{"compound": "Ba2NiRuO6", "space_group": "R-3m", "method": "HSE06 hybrid DFT", "calculated band gap [eV]": 0.85}